Calculated properties

1. single W adatom on Sb-substituted Cu(111) (Sb in 1/4 of the top layer): r²SCAN+rVV10 (remark: functionals disagree on its spin; the added element's arrangement is assumed) nearest-neighbor Cu distance at the saddle point of the minimum-barrier hop 2.36 Å, adatom z coordinate at the saddle point of the easiest hop, with the clean surface's topmost atom at z = 0 1.17 Å, QTAIM (Bader) charge at the saddle point of the lowest-barrier hop 0.38 e, abs(μ_spin) on the adatom (Hirshfeld, easiest-hop saddle) 2.81 Bohr magnetons